Formula	Space group	Case	Functional	Remark	Result
GaP	-	hydrogen at the phosphorus position (H_P), uncharged, H shifted off its lattice site, akin to an interstitial next to a vacancy, 1E20 defects per cm³	HSE06 (partly with r2SCAN force constants) + T-matrix and Boltzmann transport	the same calculation in r2SCAN missed its lab check	mean rate of pure mass-difference scattering of phonons by defects at 0.5 THz 0.0016 ns⁻¹; mean rate of pure mass-difference scattering of phonons by defects at 1 THz 0.026 ns⁻¹; mean rate of pure mass-difference scattering of phonons by defects at 1.5 THz 0.14 ns⁻¹; mean rate of pure mass-difference scattering of phonons by defects at 2 THz 0.51 ns⁻¹; mean rate of pure mass-difference scattering of phonons by defects at 3 THz 4.5 ns⁻¹
monoclinic HfO2	P21/c	P on O's site, threefold O site, charge +5, P relaxed off the site, like an interstitial beside a vacancy, no free-carrier scattering, 1e20 defects/cm³	r2SCAN + T-matrix and Boltzmann transport	this method missed its lab check on dopants that give free carriers; the host's anharmonic force constants fit less well than usual	mean rate of pure mass-difference scattering of phonons by defects at 1.5 THz 0.0093 ns⁻¹; mean rate of pure mass-difference scattering of phonons by defects at 2 THz 0.029 ns⁻¹; mean rate of pure mass-difference scattering of phonons by defects at 3 THz 0.22 ns⁻¹; mean rate of pure mass-difference scattering of phonons by defects at 4 THz 2.1 ns⁻¹; mean rate of pure mass-difference scattering of phonons by defects at 6 THz 14 ns⁻¹; mean rate of pure mass-difference scattering of phonons by defects at 8 THz 27 ns⁻¹
cassiterite (SnO2)	-	fluorine at the oxygen position (F_O), q = +1, defect density 1×10²⁰ cm⁻³, without phonon-carrier scattering	r2SCAN + T-matrix and Boltzmann transport	this method missed its lab check on dopants that give free carriers	mean rate of pure mass-difference scattering of phonons by defects at 1.5 THz 0.00046 ns⁻¹; mean rate of pure mass-difference scattering of phonons by defects at 2 THz 0.0014 ns⁻¹; mean rate of pure mass-difference scattering of phonons by defects at 3 THz 0.0063 ns⁻¹; mean rate of pure mass-difference scattering of phonons by defects at 4 THz 0.035 ns⁻¹; mean rate of pure mass-difference scattering of phonons by defects at 6 THz 0.70 ns⁻¹; mean rate of pure mass-difference scattering of phonons by defects at 8 THz 4.1 ns⁻¹
AlN	-	hydrogen at the nitrogen position (H_N), charge state -1, 1 unpaired electron, off-center H, resembling a vacancy-interstitial pair, phonon-carrier scattering neglected, defect concentration 1×10²⁰ cm⁻³	PBEsol (partly with r2SCAN force constants) + T-matrix and Boltzmann transport	the same calculation in r2SCAN missed its lab check on dopants that give free carriers; leaves out scattering by the defect's spin or reorientation; the change in the bonds probably reaches beyond the atoms calculated; from a small supercell, whose images affect the defect strongly	mean rate of pure mass-difference scattering of phonons by defects at 2 THz 0.029 ns⁻¹; mean rate of pure mass-difference scattering of phonons by defects at 3 THz 0.14 ns⁻¹; mean rate of pure mass-difference scattering of phonons by defects at 4 THz 0.40 ns⁻¹; mean rate of pure mass-difference scattering of phonons by defects at 6 THz 1.9 ns⁻¹; mean rate of pure mass-difference scattering of phonons by defects at 8 THz 8.1 ns⁻¹; mean rate of pure mass-difference scattering of phonons by defects at 12 THz 5.7 ns⁻¹
beta-Ga2O3	-	copper at the gallium position (Cu_Ga), defect density 1e20 cm⁻³, oct. Ga site, charge state 0, 2S = 2	r2SCAN + T-matrix and Boltzmann transport	this method missed its lab check; leaves out scattering by the defect's spin or reorientation; the longest shear waves are probably too slow	mean rate of pure mass-difference scattering of phonons by defects at 1 THz 0.00063 ns⁻¹
wurtzite BeO	No. 186	chromium at the beryllium position (Cr_Be), charge state -1, 5 unpaired electrons, free-carrier scattering neglected, defect concentration 1 × 10²⁰ cm⁻³	HSE06 (partly with r2SCAN force constants) + T-matrix and Boltzmann transport	the same calculation in r2SCAN missed its lab check on dopants that give free carriers; leaves out scattering by the defect's spin or reorientation	mean rate of pure mass-difference scattering of phonons by defects at 3 THz 1.5 ns⁻¹; mean rate of pure mass-difference scattering of phonons by defects at 4 THz 6.9 ns⁻¹; mean rate of pure mass-difference scattering of phonons by defects at 6 THz 130 ns⁻¹; mean rate of pure mass-difference scattering of phonons by defects at 8 THz 180 ns⁻¹; mean rate of pure mass-difference scattering of phonons by defects at 12 THz 53 ns⁻¹; mean rate of pure mass-difference scattering of phonons by defects at 16 THz 77 ns⁻¹
zinc-blende Ge0.5Si0.5	No. 216	indium at the germanium position (In_Ge), ordered structure, -1 charge state, defect concentration 1×10²⁰ cm⁻³, electron-phonon scattering neglected	HSE06 (partly with r2SCAN force constants) + T-matrix and Boltzmann transport	the same calculation in r2SCAN missed its lab check on dopants that give free carriers; the real, disordered material conducts heat much less well	mean rate of pure mass-difference scattering of phonons by defects at 0.5 THz 0.0033 ns⁻¹; mean rate of pure mass-difference scattering of phonons by defects at 1 THz 0.060 ns⁻¹; mean rate of pure mass-difference scattering of phonons by defects at 1.5 THz 0.41 ns⁻¹; mean rate of pure mass-difference scattering of phonons by defects at 2 THz 2.4 ns⁻¹; mean rate of pure mass-difference scattering of phonons by defects at 3 THz 28 ns⁻¹; mean rate of pure mass-difference scattering of phonons by defects at 4 THz 16 ns⁻¹
Ge	-	substitutional gold dopant (Au_Ge), q = -1, defect density 1×10²⁰ cm⁻³, without phonon-carrier scattering	r2SCAN + T-matrix and Boltzmann transport	this method missed its lab check on dopants that give free carriers; rough, as its electronic state depends on the k-points; sensitive to a small gap between the defect's levels	mean rate of pure mass-difference scattering of phonons by defects at 0.5 THz 0.034 ns⁻¹; mean rate of pure mass-difference scattering of phonons by defects at 1 THz 0.81 ns⁻¹; mean rate of pure mass-difference scattering of phonons by defects at 1.5 THz 12 ns⁻¹; mean rate of pure mass-difference scattering of phonons by defects at 2 THz 66 ns⁻¹; mean rate of pure mass-difference scattering of phonons by defects at 3 THz 24 ns⁻¹; mean rate of pure mass-difference scattering of phonons by defects at 4 THz 9.8 ns⁻¹
GaN	-	niobium at the gallium position (Nb_Ga), q = +2, defect density 1×10²⁰ cm⁻³, without phonon-carrier scattering	HSE06 (partly with r2SCAN force constants) + T-matrix and Boltzmann transport	the same calculation in r2SCAN missed its lab check on dopants that give free carriers; from a small supercell, whose images affect the defect strongly	mean rate of pure mass-difference scattering of phonons by defects at 1 THz 0.0049 ns⁻¹; mean rate of pure mass-difference scattering of phonons by defects at 1.5 THz 0.027 ns⁻¹; mean rate of pure mass-difference scattering of phonons by defects at 2 THz 0.095 ns⁻¹; mean rate of pure mass-difference scattering of phonons by defects at 3 THz 0.71 ns⁻¹; mean rate of pure mass-difference scattering of phonons by defects at 4 THz 5.3 ns⁻¹; mean rate of pure mass-difference scattering of phonons by defects at 6 THz 9.7 ns⁻¹
3C-SiC	F-43m	Sc on C's site, charge +1, Sc relaxed off the site, like an interstitial beside a vacancy, no free-carrier scattering, 1e20 defects/cm³	r2SCAN + T-matrix and Boltzmann transport	this method missed its lab check on dopants that give free carriers	mean rate of pure mass-difference scattering of phonons by defects at 2 THz 0.097 ns⁻¹; mean rate of pure mass-difference scattering of phonons by defects at 3 THz 0.57 ns⁻¹; mean rate of pure mass-difference scattering of phonons by defects at 4 THz 2.3 ns⁻¹; mean rate of pure mass-difference scattering of phonons by defects at 6 THz 23 ns⁻¹; mean rate of pure mass-difference scattering of phonons by defects at 8 THz 90 ns⁻¹; mean rate of pure mass-difference scattering of phonons by defects at 12 THz 34 ns⁻¹
C	Fd-3m	In on C's site, charge +1, 2 unpaired electrons, no free-carrier scattering, 1e20 defects/cm³	PBEsol (partly with r2SCAN force constants) + T-matrix and Boltzmann transport	the same calculation in r2SCAN missed its lab check on dopants that give free carriers; leaves out scattering by the defect's spin or reorientation; rough, as its spin state depends on the k-points	mean rate of pure mass-difference scattering of phonons by defects at 4 THz 6.1 ns⁻¹; mean rate of pure mass-difference scattering of phonons by defects at 6 THz 110 ns⁻¹; mean rate of pure mass-difference scattering of phonons by defects at 8 THz 860 ns⁻¹; mean rate of pure mass-difference scattering of phonons by defects at 12 THz 100 ns⁻¹; mean rate of pure mass-difference scattering of phonons by defects at 16 THz 60 ns⁻¹; mean rate of pure mass-difference scattering of phonons by defects at 24 THz 80 ns⁻¹
ZnO	-	germanium at the zinc position (Ge_Zn), q = +2, defect density 1×10²⁰ cm⁻³, without phonon-carrier scattering	HSE06 (partly with r2SCAN force constants) + T-matrix and Boltzmann transport	the same calculation in r2SCAN missed its lab check on dopants that give free carriers	mean rate of pure mass-difference scattering of phonons by defects at 1.5 THz 0.011 ns⁻¹; mean rate of pure mass-difference scattering of phonons by defects at 2 THz 0.042 ns⁻¹; mean rate of pure mass-difference scattering of phonons by defects at 3 THz 0.64 ns⁻¹; mean rate of pure mass-difference scattering of phonons by defects at 4 THz 0.93 ns⁻¹
rhombohedral ZnInGaO4	No. 160	hafnium at the zinc position (Hf_Zn), ordered structure, +2 charge state, defect concentration 1×10²⁰ cm⁻³, electron-phonon scattering neglected	HSE06 (partly with r2SCAN force constants) + T-matrix and Boltzmann transport	the same calculation in r2SCAN missed its lab check on dopants that give free carriers; the real, disordered material conducts heat much less well	mean rate of pure mass-difference scattering of phonons by defects at 0.5 THz 0.015 ns⁻¹; mean rate of pure mass-difference scattering of phonons by defects at 1 THz 0.31 ns⁻¹; mean rate of pure mass-difference scattering of phonons by defects at 1.5 THz 2.5 ns⁻¹; mean rate of pure mass-difference scattering of phonons by defects at 2 THz 24 ns⁻¹; mean rate of pure mass-difference scattering of phonons by defects at 3 THz 40 ns⁻¹; mean rate of pure mass-difference scattering of phonons by defects at 4 THz 47 ns⁻¹
AlAs	-	hafnium at the aluminum position (Hf_Al), q = +1, defect density 1×10²⁰ cm⁻³, without phonon-carrier scattering	PBEsol (partly with r2SCAN force constants) + T-matrix and Boltzmann transport	the same calculation in r2SCAN missed its lab check on dopants that give free carriers	mean rate of pure mass-difference scattering of phonons by defects at 0.5 THz 0.091 ns⁻¹; mean rate of pure mass-difference scattering of phonons by defects at 1 THz 2.6 ns⁻¹; mean rate of pure mass-difference scattering of phonons by defects at 1.5 THz 57 ns⁻¹; mean rate of pure mass-difference scattering of phonons by defects at 2 THz 110 ns⁻¹; mean rate of pure mass-difference scattering of phonons by defects at 3 THz 34 ns⁻¹; mean rate of pure mass-difference scattering of phonons by defects at 4 THz 31 ns⁻¹
MgO	-	arsenic at the magnesium position (As_Mg), q = +1, defect density 1×10²⁰ cm⁻³, without phonon-carrier scattering	HSE06 (partly with r2SCAN force constants) + T-matrix and Boltzmann transport	the same calculation in r2SCAN missed its lab check on dopants that give free carriers	mean rate of pure mass-difference scattering of phonons by defects at 2 THz 0.51 ns⁻¹; mean rate of pure mass-difference scattering of phonons by defects at 3 THz 4.1 ns⁻¹; mean rate of pure mass-difference scattering of phonons by defects at 4 THz 29 ns⁻¹; mean rate of pure mass-difference scattering of phonons by defects at 6 THz 160 ns⁻¹; mean rate of pure mass-difference scattering of phonons by defects at 8 THz 34 ns⁻¹; mean rate of pure mass-difference scattering of phonons by defects at 12 THz 20 ns⁻¹
diamond cubic Si	Fd-3m	Mg on Si's site, charge -2, no free-carrier scattering, 1e20 defects/cm³	HSE06 (partly with r2SCAN force constants) + T-matrix and Boltzmann transport	the same calculation in r2SCAN missed its lab check on dopants that give free carriers	mean rate of pure mass-difference scattering of phonons by defects at 1 THz 0.00047 ns⁻¹; mean rate of pure mass-difference scattering of phonons by defects at 1.5 THz 0.0025 ns⁻¹; mean rate of pure mass-difference scattering of phonons by defects at 2 THz 0.0086 ns⁻¹; mean rate of pure mass-difference scattering of phonons by defects at 3 THz 0.066 ns⁻¹; mean rate of pure mass-difference scattering of phonons by defects at 4 THz 0.45 ns⁻¹; mean rate of pure mass-difference scattering of phonons by defects at 6 THz 1.1 ns⁻¹
zinc-blende InP	F-43m	S on P's site, charge +1, no free-carrier scattering, 1e20 defects/cm³	PBEsol (partly with r2SCAN force constants) + T-matrix and Boltzmann transport	the same calculation in r2SCAN missed its lab check on dopants that give free carriers	mean rate of pure mass-difference scattering of phonons by defects at 0.5 THz 5.3e-06 ns⁻¹; mean rate of pure mass-difference scattering of phonons by defects at 1 THz 0.00012 ns⁻¹; mean rate of pure mass-difference scattering of phonons by defects at 1.5 THz 0.0013 ns⁻¹; mean rate of pure mass-difference scattering of phonons by defects at 2 THz 0.0042 ns⁻¹; mean rate of pure mass-difference scattering of phonons by defects at 3 THz 0.00051 ns⁻¹
cubic BAs	F-43m	Co on B's site, charge -1, 3 unpaired electrons, no free-carrier scattering, 1e20 defects/cm³	PBEsol (partly with r2SCAN force constants) + T-matrix and Boltzmann transport	the same calculation in r2SCAN missed its lab check on dopants that give free carriers; leaves out scattering by the defect's spin or reorientation; from a small supercell, whose images affect the defect strongly	mean rate of pure mass-difference scattering of phonons by defects at 1.5 THz 0.11 ns⁻¹; mean rate of pure mass-difference scattering of phonons by defects at 2 THz 0.42 ns⁻¹; mean rate of pure mass-difference scattering of phonons by defects at 3 THz 3.6 ns⁻¹; mean rate of pure mass-difference scattering of phonons by defects at 4 THz 25 ns⁻¹; mean rate of pure mass-difference scattering of phonons by defects at 6 THz 14 ns⁻¹; mean rate of pure mass-difference scattering of phonons by defects at 8 THz 6.4 ns⁻¹
α-Al2O3	R-3c	Se on O's site, neutral, 1e20 defects/cm³	PBEsol (partly with r2SCAN force constants) + T-matrix and Boltzmann transport	the same calculation in r2SCAN missed its lab check	mean rate of pure mass-difference scattering of phonons by defects at 2 THz 0.53 ns⁻¹; mean rate of pure mass-difference scattering of phonons by defects at 3 THz 3.8 ns⁻¹; mean rate of pure mass-difference scattering of phonons by defects at 4 THz 25 ns⁻¹; mean rate of pure mass-difference scattering of phonons by defects at 6 THz 130 ns⁻¹; mean rate of pure mass-difference scattering of phonons by defects at 8 THz 63 ns⁻¹; mean rate of pure mass-difference scattering of phonons by defects at 12 THz 30 ns⁻¹
baddeleyite (ZrO2)	-	fluorine at the oxygen position (F_O), O site with CN = 3, q = +1, defect conc. 1E20/cm3, excl. free-carrier scattering	PBEsol (partly with r2SCAN force constants) + T-matrix and Boltzmann transport	the same calculation in r2SCAN missed its lab check on dopants that give free carriers; the host's anharmonic force constants fit less well than usual	mean rate of pure mass-difference scattering of phonons by defects at 1.5 THz 0.00070 ns⁻¹; mean rate of pure mass-difference scattering of phonons by defects at 2 THz 0.0025 ns⁻¹; mean rate of pure mass-difference scattering of phonons by defects at 3 THz 0.022 ns⁻¹; mean rate of pure mass-difference scattering of phonons by defects at 4 THz 0.36 ns⁻¹; mean rate of pure mass-difference scattering of phonons by defects at 6 THz 2.0 ns⁻¹; mean rate of pure mass-difference scattering of phonons by defects at 8 THz 2.8 ns⁻¹
cubic BN	-	tungsten at the boron position (W_B), charge state +1, 2 unpaired electrons, free-carrier scattering neglected, defect concentration 1 × 10²⁰ cm⁻³	HSE06 (partly with r2SCAN force constants) + T-matrix and Boltzmann transport	the same calculation in r2SCAN missed its lab check on dopants that give free carriers; leaves out scattering by the defect's spin or reorientation; from a small supercell, whose images affect the defect strongly	mean rate of pure mass-difference scattering of phonons by defects at 3 THz 8.7 ns⁻¹; mean rate of pure mass-difference scattering of phonons by defects at 4 THz 71 ns⁻¹; mean rate of pure mass-difference scattering of phonons by defects at 6 THz 660 ns⁻¹; mean rate of pure mass-difference scattering of phonons by defects at 8 THz 120 ns⁻¹; mean rate of pure mass-difference scattering of phonons by defects at 12 THz 57 ns⁻¹; mean rate of pure mass-difference scattering of phonons by defects at 16 THz 55 ns⁻¹
beta-Si3N4	-	oxygen at the nitrogen position (O_N), N site at Wyckoff 2c (3-fold axis), q = +1, without phonon–carrier scattering, defect density 1e20 cm⁻³	PBEsol (partly with r2SCAN force constants) + T-matrix and Boltzmann transport	the same calculation in r2SCAN missed its lab check on dopants that give free carriers; this method makes the pure crystal's conductivity far too high	mean rate of pure mass-difference scattering of phonons by defects at 2 THz 0.00078 ns⁻¹; mean rate of pure mass-difference scattering of phonons by defects at 3 THz 0.0048 ns⁻¹; mean rate of pure mass-difference scattering of phonons by defects at 4 THz 0.010 ns⁻¹; mean rate of pure mass-difference scattering of phonons by defects at 6 THz 0.081 ns⁻¹; mean rate of pure mass-difference scattering of phonons by defects at 8 THz 0.46 ns⁻¹; mean rate of pure mass-difference scattering of phonons by defects at 12 THz 3.9 ns⁻¹